{"compound": "trigonal YInSn(11-20) surface", "space_group": "No. 156", "system": "film thickness 9.1 Å", "method": "vdW-DF-cx", "work function [eV]": 3.58}